{"formula": "4H-SiC", "sg": "P63mc", "case": "Pd on Si's site, on the hexagonal site of Si, net spin 0 μB at charge +2 and 1 μB at charge +1", "xc": "hybrid DFT (HSE06)", "remark": "such values missed their lab check", "relaxation energy (charge +2, from the geometry of charge +1) [eV]": 0.27, "Huang Rhys factor (charge +2, from the geometry of charge +1)": 4.5, "effective phonon energy (charge +2, along the +2/+1 configuration coordinate) [meV]": 47, "relaxation energy (charge +1, from the geometry of charge +2) [eV]": 0.29, "Huang Rhys factor (charge +1, from the geometry of charge +2)": 4.7, "effective phonon energy (charge +1, along the +2/+1 configuration coordinate) [meV]": 50}
{"formula": "diamond-cubic Ge", "sg": "Fd-3m", "case": "Cr on Ge's site, net spin 3 μB at charge -1 and 4 μB at charge -2", "xc": "hybrid DFT (HSE06)", "remark": "this level is far from its measurements; such values missed their lab check", "relaxation energy (charge -1, from the geometry of charge -2) [eV]": 0.12, "Huang Rhys factor (charge -1, from the geometry of charge -2)": 12, "effective phonon energy (charge -1, along the -1/-2 configuration coordinate) [meV]": 10, "relaxation energy (charge -2, from the geometry of charge -1) [eV]": 0.09, "Huang Rhys factor (charge -2, from the geometry of charge -1)": 11, "effective phonon energy (charge -2, along the -1/-2 configuration coordinate) [meV]": 8}
{"formula": "monoclinic hafnia", "case": "Fe replacing Hf (FeHf), total spin moment of 5 μB in the +1 charge state and 4 μB in the 0 charge state", "xc": "DD-r2SCAN", "remark": "the spin is unsure; a lower electronic state was found; from an extrapolated curve; such values missed their lab check", "relaxation energy (charge +1, from the geometry of charge 0) [eV]": 1.26, "Huang Rhys factor (charge +1, from the geometry of charge 0)": 39}
{"formula": "β-Si3N4", "sg": "P63/m", "case": "vacancy of Si, net spin 2 μB at charge 0 and 1 μB at charge -1", "xc": "hybrid DFT (HSE06)", "remark": "such values missed their lab check", "relaxation energy (charge 0, from the geometry of charge -1) [eV]": 0.79, "Huang Rhys factor (charge 0, from the geometry of charge -1)": 9.9, "effective phonon energy (charge 0, along the 0/-1 configuration coordinate) [meV]": 70, "relaxation energy (charge -1, from the geometry of charge 0) [eV]": 0.83, "Huang Rhys factor (charge -1, from the geometry of charge 0)": 9.7, "effective phonon energy (charge -1, along the 0/-1 configuration coordinate) [meV]": 76}
{"formula": "silicon", "case": "Bi–vacancy pair (E center) (BiSi–VSi), total spin moment of 2 μB in the +1 charge state and 1 μB in the 0 charge state", "xc": "DD-r2SCAN", "remark": "the spin is unsure; may be a broken-symmetry spin state; such values missed their lab check", "relaxation energy (charge +1, from the geometry of charge 0) [eV]": 0.05, "Huang Rhys factor (charge +1, from the geometry of charge 0)": 3.5, "effective phonon energy (charge +1, along the +1/0 configuration coordinate) [meV]": 16, "relaxation energy (charge 0, from the geometry of charge +1) [eV]": 0.08, "Huang Rhys factor (charge 0, from the geometry of charge +1)": 4.7, "effective phonon energy (charge 0, along the +1/0 configuration coordinate) [meV]": 16}
{"formula": "monoclinic zirconium dioxide", "case": "Ca replacing Zr (CaZr), total spin moment of 0 μB in the 0 charge state and 1 μB in the -1 charge state", "xc": "DD-r2SCAN", "remark": "one charge is never the lowest (negative U); such values missed their lab check", "relaxation energy (charge -1, from the geometry of charge 0) [eV]": 4.05}
{"formula": "wurtzite cadmium selenide", "case": "Ni in an interstitial position (Ni_i)", "xc": "hybrid DFT (HSE06)", "remark": "a lower state may be missing; a charge may not be stable; unreliable, as a larger cell changes the relaxation energy greatly; this method missed its lab check on levels", "relaxation energy (electron capture at charge +2) [eV]": 0.40}
{"formula": "beta-Ga2O3", "sg": "C2/m", "case": "Li on Ga's site, on the Ga site with 4 O neighbours at a mean 1.84 Å, net spin 3 μB at charge +1 and 2 μB at charge 0, in a metastable form at charge 0", "xc": "DFT (r2SCAN)", "remark": "the spin is unsure; from an extrapolated curve; such values missed their lab check", "relaxation energy (charge +1, from the geometry of charge 0) [eV]": 0.68, "Huang Rhys factor (charge +1, from the geometry of charge 0)": 15}
{"formula": "wurtzite GaN", "sg": "P63mc", "case": "N on Ga's site, net spin 0 μB at charge +2 and 1 μB at charge +1, in a metastable form at charge +1", "xc": "DFT (r2SCAN)", "remark": "such values missed their lab check", "relaxation energy (charge +2, from the geometry of charge +1) [eV]": 0.61, "Huang Rhys factor (charge +2, from the geometry of charge +1)": 19, "effective phonon energy (charge +2, along the +2/+1 configuration coordinate) [meV]": 27, "relaxation energy (charge +1, from the geometry of charge +2) [eV]": 0.84, "Huang Rhys factor (charge +1, from the geometry of charge +2)": 31, "effective phonon energy (charge +1, along the +2/+1 configuration coordinate) [meV]": 23}
{"formula": "alpha-Al2O3", "sg": "R-3c", "case": "interstitial C, net spin 1 μB at charge -1 and 0 μB at charge -2", "xc": "DD-r2SCAN", "remark": "such values missed their lab check", "relaxation energy (charge -1, from the geometry of charge -2) [eV]": 1.78, "Huang Rhys factor (charge -1, from the geometry of charge -2)": 42, "effective phonon energy (charge -1, along the -1/-2 configuration coordinate) [meV]": 36, "relaxation energy (charge -2, from the geometry of charge -1) [eV]": 2.26, "Huang Rhys factor (charge -2, from the geometry of charge -1)": 36, "effective phonon energy (charge -2, along the -1/-2 configuration coordinate) [meV]": 58}
{"formula": "alpha-quartz silicon dioxide", "sg": "P3221, no. 154", "case": "H–H defect pair (H_i–H_i), total spin moment of 1 μB in the -1 charge state and 0 μB in the -2 charge state", "xc": "hybrid DFT (HSE06)", "remark": "one charge is never the lowest (negative U); the pair isn't bound at some charges; such values missed their lab check", "relaxation energy (charge -1, from the geometry of charge -2) [eV]": 2.38, "relaxation energy (charge -2, from the geometry of charge -1) [eV]": 2.62}
{"formula": "cubic diamond (carbon)", "case": "single vacancy (VC), total spin moment of 3 μB in the -1 charge state and 2 μB in the -2 charge state", "xc": "DFT (r2SCAN)", "remark": "such values missed their lab check", "relaxation energy (charge -1, from the geometry of charge -2) [eV]": 0.11, "Huang Rhys factor (charge -1, from the geometry of charge -2)": 1.5, "effective phonon energy (charge -1, along the -1/-2 configuration coordinate) [meV]": 77, "relaxation energy (charge -2, from the geometry of charge -1) [eV]": 0.09, "Huang Rhys factor (charge -2, from the geometry of charge -1)": 1.3, "effective phonon energy (charge -2, along the -1/-2 configuration coordinate) [meV]": 73}
{"formula": "IGZO", "sg": "P2/m, no. 10", "case": "W–H defect pair (W_In–H_i), ordered-cation cell, In site, coordination number 6 (O), d_avg = 2.19 Å, M = 1 μB (q = +3), M = 2 μB (q = +2)", "xc": "DD-r2SCAN", "remark": "the pair isn't bound at some charges; such values missed their lab check", "relaxation energy (charge +3, from the geometry of charge +2) [eV]": 0.97, "Huang Rhys factor (charge +3, from the geometry of charge +2)": 21, "effective phonon energy (charge +3, along the +3/+2 configuration coordinate) [meV]": 41, "relaxation energy (charge +2, from the geometry of charge +3) [eV]": 0.97, "Huang Rhys factor (charge +2, from the geometry of charge +3)": 22, "effective phonon energy (charge +2, along the +3/+2 configuration coordinate) [meV]": 39}
{"formula": "zinc-blende InP", "sg": "F-43m", "case": "Ga on P's site, net spin 1 μB at charge -1 and 0 μB at charge -2", "xc": "hybrid DFT (HSE06)", "remark": "such values missed their lab check", "relaxation energy (charge -1, from the geometry of charge -2) [eV]": 0.24, "Huang Rhys factor (charge -1, from the geometry of charge -2)": 16, "effective phonon energy (charge -1, along the -1/-2 configuration coordinate) [meV]": 14, "relaxation energy (charge -2, from the geometry of charge -1) [eV]": 0.27, "Huang Rhys factor (charge -2, from the geometry of charge -1)": 16, "effective phonon energy (charge -2, along the -1/-2 configuration coordinate) [meV]": 16}